With HSE06 hybrid DFT, we obtain for Pr substituting for La in Mg2LaNbN4 (Pmn21) (1 in 4) a calculated gap between filled and empty levels of 3.510 eV, a net spin moment of the cell of 2 μB and a largest spin moment on one atom of 1.894 μB.
With r2SCAN meta-GGA, we obtain for Pd2AuCuSn4 (P-3m1) a formation energy of -0.3 eV/atom.
Calculations on a (10-10) slab of C14 Laves phase TiCr2 (4.2 Å thick layer) with r2SCAN meta-GGA yield a work function of 3.9 eV.
Calculations on a neutral W-on-Mo antisite in NbWMo2Si8 (I4/mmm) (24-atom host supercell, chemical potentials taken from the elemental phases) with r2SCAN meta-GGA yield a formation energy of 0.4 eV.
Calculations on Ta2V3Sn (P6_3/mmc) with r2SCAN meta-GGA yield a density of states within about 0.4 eV of the Fermi level of 1.090 states/eV per atom.
With PET-OMat-S (machine-learned potential), we obtain for a neutral Ni-site vacancy (site 2 of 5) in MoNi14Ga (P4/mmm) (32-atom host supercell, chemical potentials taken from the elemental phases) a formation energy of 1.3 eV.
Calculations on RuRhAl2 (Fm-3m) with DFT (PBEsol) (remark: doubtful) yield a density of states within about 0.4 eV of the Fermi level of 0.411 states/eV per atom.
With DFT (PBEsol), we obtain for Sb substituting for Te in CsRbHgTe (F-43m) (1 in 8) (remark: doubtful: differences from other cells or methods may come from unequal k-meshes, smearings or other settings) a largest spin moment on one atom of 0.624 μB.
Calculations on a (110) slab of Sr2SnO4 (Cmce) (13.0 Å thick layer) with DFT (PBEsol) yield a surface energy of 1.2 J/m2.
Calculations on a (100) slab of Y3CuO (Cmcm) (3.6 Å thick layer) with DFT (PBEsol) yield a density of states within about 0.4 eV of the Fermi level of 0.890 states/eV per atom.
With HISS, we obtain for MnAu7 (I4/mmm) a density of states within about 0.4 eV of the Fermi level of 0.246 states/eV per atom and a largest spin moment on one atom of 4.687 μB.
With r²SCAN+SOC, we obtain for Sc5PdGa4 (P4/mmm) a formation energy of -0.7 eV/atom.
Calculations on a (010) slab of Ag2HgSiS3Se (Cm) (7.9 Å thick layer) with DFT (PBEsol) yield an electron affinity of 4.5 eV.
Calculations on a neutral Ba vacancy in BaMg2Ag4 (I4/mmm) (28-atom cell) with r2SCAN meta-GGA yield a mean outward shift of the defect site's first shell of neighbours of -0.077 Å and a largest shift of a host atom of 0.217 Å.
Calculations on a thin (100)-oriented layer of SrTeO4 (approx. thickness 8 Å, S instead of the outermost O) with HSE06 hybrid DFT yield an electron affinity of 5.5 eV.
Calculations on full-Heusler MnCo2Si with AM05 yield a density of states within about 0.4 eV of the Fermi level of 0.411 states/eV per atom, a spin polarisation near the Fermi level of 54.53 % and a largest spin moment on one atom of 2.930 μB. Experiment gives it an ordered moment of 3.57 μB (Heusler, for Mn).
With r²SCAN+rVV10, we obtain for the (10-11) surface of Nb7Fe6 (R-3m) (4.2 Å film) a density of states within about 0.2 eV of the Fermi level of 1.092 states/eV per atom, a spin polarisation near the Fermi level of -12.59 % and a largest spin moment on one atom of 2.965 μB.
With DFT (PBEsol), we obtain for KCaClBr2 (Cmcm) a bulk modulus of 22 GPa.
Calculations on the (11-20) surface of AlBN2 (R3m) (4.3 Å film) with vdW-DF-cx (remark: doubtful: it includes the strain energy of another functional's geometry) yield a surface energy of 2.3 J/m2.
With DFT-LDA, we obtain for Y replacing Ti in gamma-TiAl (P4/mmm) (site fraction 1/16) (remark: doubtful: it includes the strain energy of another functional's geometry) a substitution energy of 0.9 eV.
Calculations on a neutral Hf-on-Co antisite in ScHfCo2 (P4/mmm) (supercell of 32 atoms) with DFT (PBEsol) yield a density of states within about 0.4 eV of the Fermi level of 0.855 states/eV per atom, a spin polarisation near the Fermi level of 3.32 %, a net spin moment of the cell of 5.551 μB and a largest spin moment on one atom of 0.569 μB.
With PBEsol+D3, we obtain for N replacing O in KAlC2O6 (R-3) (16.7% N substitution) a net spin moment of the cell of 1 μB and a largest spin moment on one atom of 0.300 μB.
With r²SCAN+SOC, we obtain for the (100) surface of Ta6WMo (I4/mmm) (6.9 Å film) a density of states within about 0.2 eV of the Fermi level of 1.189 states/eV per atom.
Calculations on La2Rh3AuSb4 (P-4m2) with HISS yield a density of states within about 0.4 eV of the Fermi level of 0.316 states/eV per atom.